First-principles data

* Gd_Hf + V_O complex at the (100)-plane 180° domain wall in Pca2₁ orthorhombic HfO₂, tetragonal pattern reversed, polar layers in register, charge +1, defect at (0, 0, 0) and (0.25, -0.25, 0.25) in the non-polar parent cell, 3-fold O site, one defect per 51 Å² of wall: r2SCAN+rVV10 (remark: not checked against measurements; the wall slides freely from some places; uncorrected for its images' field, which can attract the wall) binding energy to the wall (positive if they attract) 1.382 eV
* monoclinic hafnia, (V_{O} + Si_{Hf}) complex, 3-fold Hf-coordinated O site, mean distance 2.08 Å, total magnetic moment 1 μB for q = -1 and 0 μB for q = -2: r2SCAN meta-GGA (remark: such energies were too low in their lab check) vertical photoionization energy (electron release from charge -2) 0.85 eV
* Ta₄₈Si₁₂C₄₀ (amorphous), generated by melt quenching: r2SCAN on PBEsol geometries (remark: some light atoms bonded to each other; a learned potential made the glass) rough share of the projected density of states at the Fermi level (on Ta) 86 %, rough share of the projected density of states at the Fermi level (on Si) 3 %, rough share of the projected density of states at the Fermi level (on C) 11 %
* a single Pt adatom on Mo(100): transition-state theory on PBEsol (remark: the same calculation in r2SCAN+rVV10 missed its lab check on barriers; a lower route may have been missed) rate per path of hopping in the easiest direction (25 °C) 5e-06 s⁻¹, rate per path of hopping in the easiest direction (100 °C) 0.018 s⁻¹, rate per path of hopping in the easiest direction (250 °C) 190 s⁻¹, rate per path of hopping in the easiest direction (400 °C) 34000 s⁻¹
* a-GaZnO (Ga:Zn = 1:1), Ga atom (bonded to 4 O; 3.86 Å from the defect) at an O vacancy (charge +2; the missing O was bonded to 1 Ga and 3 Zn; nearest metals Ga at 2.1 Å, Zn at 2.7 Å, Zn at 2.8 Å, Zn at 2.9 Å and Ga at 3.2 Å): HSE06 on r2SCAN geometries (remark: such values missed their lab check; a learned potential made the glass; includes a lasting rearrangement of the glass) quadrupole coupling C_Q of ⁷¹Ga -13.2 MHz
* a-GaZnO (Ga:Zn = 2:1), O atom (bonded to 2 Ga and 1 Zn at 1.84 to 2.05 Å), sample 3, generated by quenching, no defect introduced: r2SCAN with semicore states (remark: such values missed their lab check; a learned potential made the glass) quadrupole coupling C_Q of ¹⁷O 6.40 MHz
* orthorhombic molybdenum mononitride in #62, Ge_{N}: r2SCAN meta-GGA Bader charge of Ge -0.56 e, magnetic moment of Ge 0 μB, relaxation volume 12.9 Å³, shortest Ge-Mo distance 2.34 Å, shortest Ge-N distance 2.87 Å
* splitting of Ir(CH₂CHCH)(CO)₃* into co-products Ir(CO)₃* and CH₂CHCH* on the (100) face of iridium: optB88-vdW//rev-vdW-DF2 (remark: this method puts whole depositions too far uphill) reaction energy (each species adsorbed separately) -0.35 eV